Zr3CoSi2 (100) surface (space group Pnma), 10.5 Å film by DFT (PBEsol) => WF 4.04 eV
Al5P2As3 (space group C2), (100) surface, 4.4 Å film by r2SCAN meta-GGA => electron affinity 4.73 eV